{"compound": "BaGe7P12(01-12) surface", "space_group": "R-3", "method": "r2SCAN", "remark": "may be polar", "surface formation energy [J m-2]": 0.74}
{"compound": "Cs3CoF5(101) surface", "space_group": "I4/mcm", "method": "r2SCAN", "surface formation energy [J m-2]": 0.25}
{"compound": "Bi7Ta3O18(001) surface", "space_group": "P1", "method": "r2SCAN", "remark": "perhaps lowered by a distortion", "surface formation energy [J m-2]": 0.68}
{"compound": "Sr3NiNb2O9(11-20) surface", "space_group": "P-3m1", "method": "r2SCAN", "surface formation energy [J m-2]": 1.25}
{"compound": "Sn5S6(001) surface", "space_group": "C2/m", "method": "r²SCAN+rVV10", "surface formation energy [J m-2]": 0.31}
{"compound": "Sc3Ni8Ag(11-26) surface", "space_group": "R3m", "method": "r2SCAN", "surface formation energy [J m-2]": 2.06}
{"compound": "ErIrIn", "space_group": "P-62m", "system": "(20-21) surface", "method": "r2SCAN", "surface formation energy [J m-2]": 1.32}
{"compound": "BiNi4O8(01-12) surface", "space_group": "R-3m", "method": "r2SCAN", "surface formation energy [J m-2]": 0.64}
{"compound": "CaPbTe2(001) surface", "space_group": "P4/mmm", "method": "r²SCAN+rVV10", "surface formation energy [J m-2]": 0.40}
{"compound": "half-Heusler ZrPdPb", "space_group": "F-43m", "system": "(100) surface", "method": "r2SCAN", "remark": "may be polar", "surface formation energy [J m-2]": 1.59}
{"compound": "Rh7In(331) surface", "space_group": "Fm-3m", "method": "r2SCAN", "surface formation energy [J m-2]": 2.17}
{"compound": "TlY(BO3)2(10-17) surface", "space_group": "R-3", "method": "r2SCAN", "remark": "perhaps lowered by a distortion", "surface formation energy [J m-2]": 0.85}
{"compound": "Mg3MnTe4(110) surface", "space_group": "I-42m", "method": "r2SCAN", "surface formation energy [J m-2]": 0.39}
{"compound": "Cs2TeO4(100) surface", "space_group": "Pnma", "method": "r2SCAN", "surface formation energy [J m-2]": 0.24}
{"compound": "Rh4InAs3(101) surface", "space_group": "Imm2", "method": "r2SCAN", "surface formation energy [J m-2]": 1.05}
{"compound": "BaYTl2(001) surface", "space_group": "P4/mmm", "method": "r2SCAN", "surface formation energy [J m-2]": 0.60}
{"compound": "HfZr4C4(001) surface", "space_group": "C2/m", "method": "r2SCAN", "surface formation energy [J m-2]": 2.02}
{"compound": "NaPF6", "space_group": "Fm-3m", "system": "(100) surface", "method": "r²SCAN+rVV10", "surface formation energy [J m-2]": 0.18}
{"compound": "dolomite-type MgSn(BO3)2(10-17) surface", "method": "r2SCAN", "surface formation energy [J m-2]": 1.14}
{"compound": "bridgmanite (MgSiO3)", "system": "(140) slab", "method": "r²SCAN+U", "surface formation energy [J m-2]": 1.16}
{"compound": "Nb3GaSi(110) surface", "space_group": "Cmmm", "method": "r2SCAN", "surface formation energy [J m-2]": 2.40}
{"compound": "LaMnRhSi2(104) surface", "space_group": "I-4m2", "method": "r2SCAN", "surface formation energy [J m-2]": 1.49}
{"compound": "Y2Se3(103) surface", "space_group": "Fddd", "method": "r2SCAN", "surface formation energy [J m-2]": 0.50}
{"compound": "Zr2NiAs", "space_group": "P21/m", "system": "(10-1) surface, no spin", "method": "r2SCAN", "surface formation energy [J m-2]": 1.61}
{"compound": "Ti2NbSi(110) surface", "space_group": "P42/n", "method": "PBEsol", "surface formation energy [J m-2]": 2.23}
{"compound": "C15b CaMgNi4(100) surface", "method": "r2SCAN", "surface formation energy [J m-2]": 1.55}
{"compound": "Sc3Cu2Ga(10-18) surface", "space_group": "P-3m1", "method": "r2SCAN", "surface formation energy [J m-2]": 1.53}
{"compound": "BaSb2O6", "space_group": "P-31m", "system": "(10-11) surface", "method": "r2SCAN", "surface formation energy [J m-2]": 0.88}
{"compound": "Li2Te(10-11) surface", "space_group": "P63/mmc", "method": "r2SCAN", "remark": "perhaps lowered by a distortion", "surface formation energy [J m-2]": 0.38}
{"compound": "Sm3Au3Bi4(110) surface", "space_group": "I-43d", "method": "r2SCAN", "surface formation energy [J m-2]": 0.87}
{"compound": "Ti2CrRh(101) surface", "space_group": "P4/mmm", "method": "r2SCAN", "surface formation energy [J m-2]": 2.40}
{"compound": "SiO2(010) surface", "space_group": "C2/m", "method": "r2SCAN", "surface formation energy [J m-2]": 1.22, "measured": "SiO2 (phase not stated): mean surface energy = 0.287 J/m² (surface free energy in vacuo)"}